* gaseous N2, name: nitrogen: ωB97X-D3(BJ) q_Hirshfeld per N atom 0.00 e
* 2×1-reconstructed Si(100) with both atoms of each dimer terminated by one H apiece, reaction HfI4 → HfI3* + I* (opening one of the surface's Si-Si bonds), 1.18 nm² cell, gas at 10 Pa: transition-state theory on optB88-vdW//r²SCAN+rVV10 (remark: r2SCAN+rVV10 missed its lab check on sticking probabilities; a lower path may exist; the product can fall back, so it assumes a further step that takes 1 s; with estimated vibrations) log10 of the site-normalised net rate (s⁻¹) at 150 °C, parallel reactions not considered -33.2, log10 of the site-normalised net rate (s⁻¹) at 250 °C, parallel reactions not considered -29.7, log10 of the site-normalised net rate (s⁻¹) at 350 °C, parallel reactions not considered -27.3, log10 of the site-normalised net rate (s⁻¹) at 450 °C, parallel reactions not considered -25.5